Calculated properties

When a neutral H interstitial defect in Al3Ag4 (No. 146) (simulation box of 28 atoms) is calculated with DFT (PBEsol), the density of states within about 0.4 eV of the Fermi level is 0.295 states/eV per atom. We ran optPBE-vdW on a substitutional Cr impurity at the Ni site in rhombohedral NiLaO3 (site fraction 1/8) and found that its density of states within about 0.4 eV of the Fermi level is 0.372 states/eV per atom, its spin polarisation near the Fermi level is 25.01 %, its net spin moment of the cell is 4.502 μB and its largest spin moment on one atom is 2.055 μB. When a neutral vacant N site (site 4 of 6) in NbTi4ZrN6 (No. 156) (simulation box of 48 atoms) is calculated with r²SCAN+D3(BJ) (remark: doubtful: the cells may differ in a second way, such as a distortion that only some of them made, so their differences needn't come from the stated change), the density of states within about 0.4 eV of the Fermi level is 0.390 states/eV per atom. We ran vdW-DF2 on Ga3In5Te8 (No. 139) and found that its density of states within about 0.4 eV of the Fermi level is 0.421 states/eV per atom. When Ti2S3 (P-31c) is calculated with GFN1-xTB (tight binding), the density of states within about 0.4 eV of the Fermi level is 2.591 states/eV per atom. When Sc5Te4 (I4/m) is calculated with DFT (LDA), the density of states within about 0.4 eV of the Fermi level is 1.100 states/eV per atom. When a neutral N interstitial in La2PtAl3 (R-3m) (24-atom cell) is calculated with r²SCAN+SOC, the density of states within about 0.4 eV of the Fermi level is 0.504 states/eV per atom. When a neutral Au-on-Y antisite in Y3AuAl3Si2 (P31m) (54-atom cell) is calculated with DFT (r2SCAN), the density of states within about 0.4 eV of the Fermi level is 0.420 states/eV per atom. We ran HSE12s on a substitutional W impurity at the Nb site (site 1 of 5) in SnZnNb14 (No. 123) (site fraction 1/28) and found that its density of states within about 0.4 eV of the Fermi level is 0.857 states/eV per atom. When zeta′-GaAg2 is calculated with WC, the density of states within about 0.4 eV of the Fermi level is 0.319 states/eV per atom. When a substitutional Ba impurity at the Ca site in NiCaAsN (No. 129) (site fraction 1/8) is calculated with rev-vdW-DF2, the density of states within about 0.4 eV of the Fermi level is 0.397 states/eV per atom. We ran r²SCAN+SOC on a neutral C interstitial defect in Ag3Pt2 (No. 10) (simulation box of 40 atoms) and found that its density of states within about 0.4 eV of the Fermi level is 0.412 states/eV per atom. When a neutral vacant Mg site in Co2VMg (No. 123) (simulation box of 32 atoms) is calculated with r²SCAN+rVV10 (remark: doubtful), the density of states within about 0.4 eV of the Fermi level is 0.609 states/eV per atom, the spin polarisation near the Fermi level is 15.04 %, the net spin moment of the cell is 10.18 μB and the largest spin moment on one atom is 1.117 μB. We ran OFR2 on Mo2RuVO10 (No. 75) and found that its density of states within about 0.4 eV of the Fermi level is 0.199 states/eV per atom, its spin polarisation near the Fermi level is 47.57 % and its largest spin moment on one atom is 0.810 μB. When a substitutional Mg impurity at the Mo site in molybdenum phosphide (MoP) (No. 156) (site fraction 1/18) is calculated with HSE12, the density of states within about 0.4 eV of the Fermi level is 0.281 states/eV per atom. We ran MS-B86bl on a neutral Sn-on-Pd antisite in Pt6PdSn (P4/mmm) (32-atom cell) and found that its density of states within about 0.4 eV of the Fermi level is 0.939 states/eV per atom. We ran DFT (r2SCAN) on a substitutional Sc impurity at the Hf site in Bi4Zr3Hf (No. 59) (site fraction 1/4) and found that its density of states within about 0.4 eV of the Fermi level is 0.543 states/eV per atom. When a neutral vacant Fe site in AuFe2Hf5 (No. 140) (simulation box of 32 atoms) is calculated with DFT (LDA), the density of states within about 0.4 eV of the Fermi level is 0.969 states/eV per atom. We ran r²SCAN+rVV10 on a substitutional In impurity at the Pd site in NiPd2Pt2Co3 (No. 115) (site fraction 1/8) and found that its density of states within about 0.4 eV of the Fermi level is 0.832 states/eV per atom, its spin polarisation near the Fermi level is -65.81 %, its net spin moment of the cell is 33 μB and its largest spin moment on one atom is 2.194 μB. When a substitutional S impurity at the O site in TaLi8O6 (No. 148) (16.7% S doping) is calculated with revTPSS, the density of states within about 0.4 eV of the Fermi level is 0.282 states/eV per atom. When a substitutional Ge impurity at the Mo site (6-fold site) in Mo3B2 (No. 127) (16.7% Ge doping) is calculated with HSE03, the density of states within about 0.4 eV of the Fermi level is 0.394 states/eV per atom. We ran N12 on Sb substituting for Ge in Hf5Ge3 (P63/mcm) (1 in 12) and found that its density of states within about 0.4 eV of the Fermi level is 0.542 states/eV per atom. When a neutral vacant Se site (site 2 of 2) in Sc5Se4S (No. 71) (simulation box of 30 atoms) is calculated with DFT (PBEsol), the density of states within about 0.4 eV of the Fermi level is 0.592 states/eV per atom. When a neutral vacant C site (site 1 of 3) in Al2Nb2Ti3C3 (No. 160) (simulation box of 40 atoms) is calculated with DFT (PBEsol), the density of states within about 0.4 eV of the Fermi level is 0.408 states/eV per atom.